| Compound | Space group | Case | Method | Magnetic moment per atom [Bohr magnetons per atom] |
|---|---|---|---|---|
| triclinic C8H28F6N2O4V2 | #2 | under 1 GPa pressure | rVV10 | 0.0 |